Simulation summary

According to HSE06+D3(BJ), zirconium titanium sulfide (ZrTi4S10) [P-3m1] has a computed widest gap near the Fermi level of 0.797 eV and a computed gap between filled and empty levels of 0.797 eV.
At the CAM-B3LYP level, neutral interstitial Tl in cesium thallium chloride (Cs4TlCl5) [I4] (40-atom cell) (remark: doubtful) shows a computed widest gap near the Fermi level of 3.689 eV.
In the lab, undoped ZrO2 (tetragonal, P42/nmc) shows a band gap of 5.8 eV. According to HSE06, a Ga-on-Zr substitution in t-zirconium(IV) oxide (1 in 8) has a computed widest gap near the Fermi level of 5.258 eV, a computed gap between filled and empty levels of 0.000 eV, a net spin moment of the cell of 1 μB and a largest spin moment on one atom of 0.150 μB.
According to GW (G0W0 from r2SCAN), SnSb2Te4 [R-3m] has a computed widest gap near the Fermi level of 0.435 eV and a computed gap between filled and empty levels of 0.435 eV.
At the r²SCAN level, a neutral Te vacancy (site 1 of 4) in MgCd2SeTe2 [P3m1] (36-atom cell) shows a computed widest gap near the Fermi level of 0.838 eV and a computed gap between filled and empty levels of 0.838 eV.
According to LDA, a Cl-on-O substitution in calcium lanthanum oxide (CaLa2O4) [Fd-3m] (1 in 16) (remark: doubtful: the moment doesn't fit the electron count, so bands are partly filled on this k-mesh) has a computed widest gap near the Fermi level of 3.259 eV and a computed gap between filled and empty levels of 0.000 eV.
According to HSE06, Fe3Nb3SO11 [P1] (close pair) (remark: not the ground state) has a computed widest gap near the Fermi level of 0.789 eV, a computed gap between filled and empty levels of 0.563 eV, a net spin moment of the cell of 28 μB and a largest spin moment on one atom of 4.074 μB.
At the r2SCAN-L level, a Sn-on-Ge substitution (6-fold site) in orthorhombic CaGe2O5 (1 in 8) shows a computed widest gap near the Fermi level of 3.217 eV and a computed gap between filled and empty levels of 3.217 eV.